Computed values

According to harmonic transition-state theory on rev-vdW-DF2, the bond scission HCOOH(a) → CHOH(a) + O(a) on Ru(0001) with an ethylbenzene adlayer of 1.3 molecules/nm² (1.59 nm² cell, PhEt: ethylbenzene) (remark: this method missed its lab check on clean surfaces' barriers; any barrier to entering the layer is left out) has a log10 of the reaction probability per collision from the gas (300 °C, if the layer doesn't block it) of -2.5.

At the harmonic transition-state theory on RPBE//rev-vdW-DF2 level, the reaction MoCl5* → MoCl4* + Cl* on Mo(110) precovered with 6.2 O per nm² (1.12 nm² cell) (remark: the saddle has no imaginary mode on a rigid slab; the layer rearranges into a higher form than its reference, and a lower one may exist; may be too fast, as any rise to the separated fragments isn't counted) shows a log10 of the reaction probability per collision from the gas (300 °C, if the layer doesn't block it) of 0.0.

According to harmonic transition-state theory on rev-vdW-DF2, the reaction Si2H6* → SiH3SiH2* + H* on Rh(111) precovered with 6.0 Cl per nm² (1.01 nm² cell) (remark: this method missed its lab check on clean surfaces' barriers; the saddle has no imaginary mode on a rigid slab; the saddle is mainly another motion than the bond's breaking) has a log10 of the reaction probability per collision from the gas (300 °C, if the layer doesn't block it) of -1.0.